Simulation summary

Crystal & Symmetry & Theory & Calculated smallest direct gap [eV] \\
\hline
Hf2CoAuSn2 & R3m & DFT (LDA) & 1.000 \\